Computed values

gas-phase ion-pair formation e⁻ + SeCl(OMe) → Se(OMe)⁺ + Cl⁻ + e⁻
functional: B2GP-PLYP-D3(BJ)//ωB97X-D3(BJ)
remark: not checked against measurements
E$_{th}$ (thermochemical, 0 K): 7.71 eV

the gas-phase dissociative ionization e⁻ + WHF4 → WHF3⁺ + F + 2 e⁻
functional: ωB97M-V//ωB97X-D3(BJ)
remark: not checked against measurements
E$_{th}$ (thermochemical, 0 K): 13.55 eV

gas-phase dissociative ionization e⁻ + BCl2(OiPr) → BCl(OiPr)⁺ + Cl + 2 e⁻
functional: CCSD(T)//ωB97X-D3(BJ)
remark: not checked against measurements
E$_{th}$ (thermochemical, 0 K): 11.42 eV

gas-phase dissociative electron attachment e⁻ + Ir(acac)(C4H6) → Ir(acac)⁻ + 1,3-C4H6, acac: acetylacetonato, ligand: butadiene
functional: r²SCAN-D4//ωB97X-D3(BJ)
remark: not checked against measurements; a ground state's spin is unsure
E$_{th}$ (thermochemical, 0 K): 3.51 eV

gas-phase dissociative ionization e⁻ + ZnH(hmds) → ZnH⁺ + hmds + 2 e⁻, hmds: bis(trimethylsilyl)amido
functional: PBE0-D3(BJ)//ωB97X-D3(BJ)
remark: not checked against measurements
E$_{th}$ (thermochemical, 0 K): 11.81 eV

the gas-phase dissociative ionization e⁻ + CF3CF2CHF2 → CF3CF2CHF + F⁺ + 2 e⁻, parent molecule: 1,1,1,2,2,3,3-heptafluoropropane
functional: r²SCAN-D4//ωB97X-D3(BJ)
E$_{th}$ (thermochemical, 0 K): 22.34 eV

the gas-phase dissociative electron attachment e⁻ + AlCl(NHMe) → AlCl + NHMe⁻
functional: ωB97M-V//ωB97X-D3(BJ)
remark: not checked against measurements
E$_{th}$ (thermochemical, 0 K): 1.58 eV

gas-phase dissociative electron attachment e⁻ + Zr(NEtMe)4 → Zr(NEtMe)3 + NEtMe⁻
functional: B2GP-PLYP-D3(BJ)//ωB97X-D3(BJ)
remark: not checked against measurements
E$_{th}$ (thermochemical, 0 K): 3.37 eV